Simulation summary

## MgAl2GeN4 (space group I-42m)
vdW-DF-cx results
bulk modulus B_0: 167 GPa

## VRbI6 (space group C2/m, no. 12)
TM results
atomic volume: 41 Å³/atom

## BiAgSrBa (space group F-43m, no. 216), biaxially strained by +1.5% in the (111) plane
HISS results
atomic volume: 36 Å³/atom

## YTiRu2 (space group P4/mmm)
PBEsol results
electronic density of states near the Fermi level (within about 0.2 eV): 0.474 states/eV per atom
mean Fermi velocity ⟨v_F⟩: 5.938 10⁵ m/s
G_VRH: 66.33 GPa
isotropic Young's modulus in the Voigt–Reuss–Hill (VRH) scheme: 175.7 GPa
C11: 305.9 GPa
C12: 89.55 GPa

## AlGa4InP6 (space group P3m1, no. 156)
HISS results
theoretical minimum vertical band gap: 2.544 eV
directionally averaged hole effective mass (harmonic mean): 0.335 m₀
G_VRH: 56.26 GPa
isotropic Young's modulus in the Voigt–Reuss–Hill (VRH) scheme: 140.2 GPa
C11: 174.9 GPa
C12: 53.37 GPa

## ZrIn2MgN4 (space group I-42m, no. 121)
PET-OMat-S (machine-learned potential) results
remark: without LO-TO splitting
maximum zone-center phonon frequency (no LO-TO splitting): 664 cm-1

## La2TeSeH2 (space group P-6m2)
PET-OMat-S (machine-learned potential) results
atomic volume: 21 Å³/atom

## CaSrSb4 (space group P-1, no. 2), biaxially strained by +1% in the (001) plane
r2SCAN results
ΔE vs. the undeformed cell: 1.425 meV per atom
mean in-plane stress σ_∥ (positive = tensile): 0.735 GPa